Simulation summary

formula & symmetry & system & theory & remark & result \\
\hline
Zr4Si2CN & P-3m1 & -0.75% biaxial strain in the (0001) plane & r2SCAN & without LO-TO splitting & maximum zone-center phonon frequency (no LO-TO splitting) 564 cm⁻¹ \\
F3W & C2/m, no. 12 & (001) plane strained biaxially by +0.8% & r2SCAN+rVV10 & without LO-TO splitting & maximum zone-center phonon frequency (no LO-TO splitting) 601 cm⁻¹ \\
ordered ZnGe0.5Si0.5P2 & I-4, no. 82 & with the lattice vectors of Zn2GeSiAs4 & TASK & - & calculated bandgap 1.69 eV \\
Al2HfRh6Sc3 & Immm, no. 71 & - & SevenNet-l3i5 (machine-learned potential) & - & compression modulus 168 GPa \\
Ge3SSe2Y6 & C2/m, no. 12 & (001) plane strained biaxially by -0.75% & PBEsol & - & density of states within about 0.4 eV of the Fermi energy 0.298 states/eV per atom; strain energy 1.047 meV atom⁻¹; mean in-plane stress σ∥ (positive = tensile) -0.897 GPa \\
CaF10HgIn2 & P-1, no. 2 & - & HSE06 & - & electron effective mass m* 0.58 m_0 \\
Ti3Mn3IrRh2Sn3 & Imm2 & - & r2SCAN & - & V/N 14.8 Å³/atom \\
Heusler AlMnNi2 & - & - & MACE-MPA-0 (machine-learned potential) & - & V/N 12.2 Å³/atom \\
Co2InZn & P4/mmm, no. 123 & - & SevenNet-0 (machine-learned potential) & doubtful: it relaxed to a cell whose proportions differ from the given one's by over 8% & V/N 13.8 Å³/atom \\
AsF8PTl2 & C2, no. 5 & - & rev-vdW-DF2 & doubtful: it includes the strain energy of another functional's geometry & E_f -2.12 eV per atom \\
Ba3Mg4O7 & Immm, no. 71 & - & optB88-vdW & - & density of states within about 0.4 eV of the Fermi energy 0.090 states/eV per atom \\
Mo2PdTi3 & P4/mmm, no. 123 & - & BLYP & doubtful: it includes the strain energy of another functional's geometry & E_f -0.31 eV per atom \\
Ca4Mg4Sn3Ge & I4mm & - & LDA & - & V/N 25.3 Å³/atom \\
MgB2SeS3 & Cm & +1.5% biaxial strain in the (100) plane & PBEsol & - & V/N 17.9 Å³/atom \\
Ruddlesden–Popper K2O7SrTa2 & - & under 6 GPa & PBEsol & without LO-TO splitting & maximum zone-center phonon frequency (no LO-TO splitting) 823 cm⁻¹ \\
CdHg2Zn2Se5 & I-4m2 & on the lattice of MgHg2Zn2Se5 & HSE06 & - & calculated bandgap 1.04 eV \\